Simulation summary

Calculations on HfSSe (No. 186) (+1.5% uniaxial strain along [1-100], other dimensions held) with r²SCAN+rVV10 yield an average nearest-neighbor distance ⟨d_NN⟩ of 2.583 angstrom, a shortest Se–neighbor distance in the first coordination shell of 2.668 angstrom and a distance from selenium to the furthest atom in its first coordination sphere of 2.682 angstrom.
With PBEsol+DMFT, we obtain for CoPtNi2Al4 (No. 99) a calculated VBM–CBM gap of 0.0 eV.
Calculations on Ba2BiAsO6 (No. 225) with r2SCAN yield a m_e* of 0.31 m0.
Calculations on CaLaLiIn (No. 216) with r2SCAN yield a DOS within ~0.4 eV of E_F of 0.592 states/eV per atom.
Calculations on carbon diselenide (CSe2) (No. 136) with HSE06+D3 (remark: doubtful) yield a harmonic mean of the directional hole effective masses of 0.923 m0.
Calculations on MoWGe4 (No. 22) with LAK yield a DOS within ~0.2 eV of E_F of 0.365 states/eV per atom.
With MACE-MPA-0 (machine-learned potential), we obtain for CsK2AsO4 (No. 121) (+1% uniaxial strain along [110]) a V/N of 21 A^3/atom.
Calculations on oxygen (O) (No. 63) with HLE17 yield an energy at which optical absorption first reaches 10 per micrometre of 1.623 eV, a R(589 nm) of 38.90 %, a refractive index at 589 nm of 3.639, an optical constant k at λ = 589 nm of 1.518, a refractive index at 193 nm of 3.251 and an optical constant k at λ = 193 nm of 2.578. Experiment gives O2 (solid) a refractive index of 1.25 (4 K).
With HSE06, we obtain for Sc2Pd6B (No. 225) a DOS within ~0.2 eV of E_F of 0.519 states/eV per atom.
With r²SCAN+D3(BJ), we obtain for HfZr2S3Se3 (No. 146) (-1% uniaxial strain along [11-20]) (remark: doubtful) a m_e* of 0.58 m0.
Calculations on Pb4CdSe3Te2 (No. 166) with PET-OMat-S (machine-learned potential) yield a frequency of the lowest Γ-point optical mode (negative values denote imaginary frequencies) of 19.87 cm⁻¹.
Calculations on K3GaH2F4 (No. 12) with B3PW91 yield a calculated VBM–CBM gap of 7.5 eV.